DFT results

| Formula | Case | Theory | Remark | Transition-state energy relative to the gas-phase reactant [eV] |
|---|---|---|---|---|
| reaction Mo(PhEt)2* → Mo(cyclo[C(CHCH3)CHCHCHCHCH])(PhEt)* + H* on Mo(110) precovered with 0.6 PhEt per nm² | 1.75 nm² cell, PhEt: ethylbenzene | optB88-vdW//rev-vdW-DF2 | the same calculation in rev-vdW-DF2 missed its lab check on clean surfaces' barriers; any barrier to entering the layer is left out | -1.61 |
| the reaction RhCp(CO)2* → RhCp(CO)* + CO* on Rh(211) | - | RPBE//rev-vdW-DF2 | a lower path, on which other bonds change too, may exist; the barrier may be far too high, as the path may not begin at the reactant's lowest pose; it probably has a faster way to split | -1.69 |
| the reaction NH3* → NH2* + H* on Ir(111) precovered with 1.2 (MeCp) per nm² | 1.61 nm² cell | rev-vdW-DF2 | this method missed its lab check on clean surfaces' barriers; any barrier to entering the layer is left out | 0.16 |
| decomposition of surface-bound BH2F to surface-bound BHF and hydrogen adatom on Ru(0001) | - | RPBE//rev-vdW-DF2 | a reactant or product has no intact minimum | -1.54 |
| Si2H6(ads) → SiH3SiH2(ads) + H(ads) on tetragonal MoSi2(110) (Mo/Si termination) | - | optB88-vdW//rev-vdW-DF2 | the same calculation in rev-vdW-DF2 missed its lab check; it probably has a faster way to split | -1.13 |
| the reaction SiH3CH3* → CH3* + SiH3* on Si-terminated TaSi2(10-12) | - | r2SCAN+rVV10//rev-vdW-DF2 | the same calculation in rev-vdW-DF2 missed its lab check; only an estimate, as no saddle converged; a reactant or product has no intact minimum; further bonds break past the saddle | 0.28 |
| surface reaction SiH3OC(CH3)(CHC(CH3)(O))(ads) → acac(ads) + SiH3(ads) on CoSi2(111) with Si termination | acac: acetylacetonate | optB88-vdW//rev-vdW-DF2 | the same calculation in rev-vdW-DF2 missed its lab check | -0.53 |
| reaction Cu(acac)2* → Cu(acac)* + acac* on Al-terminated θ-CuAl2(001) precovered with 21.9 Cu per nm² | 1.83 nm² cell, acac: acetylacetonate | optB88-vdW//rev-vdW-DF2 | the same calculation in rev-vdW-DF2 missed its lab check on clean surfaces' barriers; the barrier may be far too high, as the path may not begin at the reactant's lowest pose; the surface itself rearranges; counts from the reactant's rearranged layer; the layer is metastable | -3.32 |
| the reaction Co(CO)3(NO)* → Co(CO)3* + NO* on Co/Si-terminated CoSi(100) precovered with 6.8 Cl per nm² | 1.17 nm² cell | RPBE//rev-vdW-DF2 | the surface itself rearranges; the layer rearranges into a higher form than its reference, and a lower one may exist | 2.56 |
| reaction Si2Cl6* → 2 SiCl3* on Si-terminated NbSi2(10-12) precovered with 3.9 CH3O per nm² | 1.53 nm² cell | RPBE//rev-vdW-DF2 | the surface itself rearranges; the layer rearranges into a higher form than its reference, and a lower one may exist; only an estimate, as no saddle converged | 2.63 |
| surface reaction C2H2(ads) → CHC(ads) + H(ads) on Al/Ni-terminated NiAl(110) initially covered with 3.2 I adatoms per nm² | 0.94 nm² cell | RPBE//rev-vdW-DF2 | the barrier may be too high, as the path starts above the reactants' lowest state; any barrier to entering the layer is left out | 0.12 |
| SiF3I* dissociation into SiF3* and I* on the Si-terminated C49-TiSi2(021) surface (a < c < b) | - | RPBE//rev-vdW-DF2 | - | 0.75 |
| dissociation of adsorbed AlHF2 into adsorbed AlF2 and H on the Al/Ir-terminated IrAl(110) surface | - | RPBE//rev-vdW-DF2 | - | -2.29 |
| the reaction SiHI3* → SiI3* + H* on Si-terminated IrSi(011) (axes b < a < c) | - | RPBE//rev-vdW-DF2 | the path may rise further; it probably has a faster way to split; only an estimate, as no saddle converged; a reactant or product has no intact minimum; further bonds break past the saddle | 0.22 |
| reaction AlH3(N(CH3)3)* → AlH2(N(CH3)3)* + H* on Al/Sc-terminated Al3Sc(111) precovered with 10.3 Sc per nm² | 1.16 nm² cell | RPBE//rev-vdW-DF2 | the saddle has no imaginary mode on a rigid slab | -1.78 |
| dissociation of adsorbed SiFI3 into adsorbed SiI3 and F on the Ni/Si-terminated NiSi(111) surface | - | RPBE//rev-vdW-DF2 | the path may rise further; only an estimate, as no saddle converged; further bonds break past the saddle | 0.84 |